DFT results

With transition-state theory on optB88-vdW//r2SCAN+rVV10, we obtain for the reaction O-H* + Ru(tmm)(CO)3 → O-Ru(CO)3(tmm·H)* (Ru(tmm)(CO)3 = tricarbonyl(trimethylenemethane)ruthenium) at a full inhibitor layer of tris(dimethylamino)(methyl)silane (bound by SiMe(NMe2)3 + H* → SiC5H15N2* + C2H7N; 1.4 per nm²) on amorphous SiO2 with 4.1 OH per nm² (1.45 nm² cell, gas at 10 Pa) (remark: not checked against measurements; from a constrained structure, not a true saddle; one patch of a glass that a learned potential made; the slab has a lower form; with estimated vibrations) an Arrhenius activation energy of the surface reaction starting from the adsorbed state at 250 °C of 1.32 eV, a decadic logarithm of the rate coefficient in s⁻¹ for reaction out of the adsorbed state at 250 °C of -0.8, a log10 of the backward rate constant (s⁻¹) at 250 °C of 3.7 and a log₁₀ of the forward reaction rate per surface site (s⁻¹) at 250 °C, back reaction ignored of -7.1.